Computed values

a regular Al-O bond near the interface of orthorhombic HfO2(100) on amorphous Al2O3 (1.1 Å into the amorphous Al2O3 from interface 1, total charge 0, reaction: Al-O + H2 → Al-H + H-O) was studied in r²SCAN (remark: one path at one site in one model; may include a change elsewhere in the stack; r2SCAN's zero-point terms may not suit the hybrids; not checked against measurements), where its transition-state energy relative to the isolated neutral site and gas-phase H2 equals 2.62 eV.